DFT results

According to r2SCAN+rVV10, zincblende Al0.67Sc0.33N with 2.08% of the anion sites occupied by As (zero pressure, one Al32Sc16N47As SQS) has an As effective coordination number of 4.0 and a mean bond length of arsenic atoms of 2.322 Å.